Calculated properties

With DFT-r2SCAN, we obtain for the (110) surface of cubic spinel Zn₂GeO₄ a γ_surf of 1.2 J m⁻².
With DFT-r2SCAN, we obtain for the (101̄7) surface of Ga₂BaLi₂Ge₂ [R3̄m] a γ_surf of 0.6 J m⁻².
Calculations on the (102) surface of ZnErAsO [P4/nmm] with DFT-r2SCAN yield a γ_surf of 0.8 J m⁻².
Calculations on the (001) surface of Ag₂SrSiS₄ [I222] with r2SCAN+rVV10 yield a γ_surf of 0.6 J m⁻².
With DFT-r2SCAN, we obtain for the (112) surface of Ni₅Fe₇ [P4/mmm] a γ_surf of 2.5 J m⁻².
Calculations on the (110) surface of ordered CoGa₀.₅Al₀.₅ [P4/mmm] with DFT-r2SCAN yield a γ_surf of 1.9 J m⁻².
Calculations on the (311̄) surface of Ti₂Hf₂C₃ [C2/m] with DFT-r2SCAN yield a γ_surf of 2.0 J m⁻².
With DFT-r2SCAN, we obtain for the (100) surface of IrY₂O₆ [P2₁/c] a γ_surf of 0.9 J m⁻².
With DFT-r2SCAN, we obtain for the (111) surface of Os₂TaMg [Fm3̄m] a γ_surf of 2.9 J m⁻².
With DFT-r2SCAN, we obtain for the (101̄2) surface of CuLiGe [P6̄m2] a γ_surf of 0.7 J m⁻².
Calculations on the (011̄2) surface of Sn₃Co₂S₃ [R3̄] (NM calculation) with DFT-r2SCAN yield a γ_surf of 1.0 J m⁻².
Calculations on the (100) surface of Dy4Mg3Co2 [P2/m] with DFT-r2SCAN yield a γ_surf of 0.9 J m⁻².
Calculations on the (101̄0) surface of Cu₆SrAs₄ [P6̄m2] with DFT-r2SCAN yield a γ_surf of 0.5 J m⁻².
With DFT-r2SCAN, we obtain for the (10-13) surface of ThCu2Sn [P63/mmc] a γ_surf of 1.4 J m⁻².
Calculations on the (0001) surface of CaAl2As2O7 [R32] with DFT-r2SCAN yield a γ_surf of 0.8 J m⁻².
Calculations on the (011) surface of K₃SbO₄ [P2/c] with DFT-r2SCAN yield a γ_surf of 0.3 J m⁻².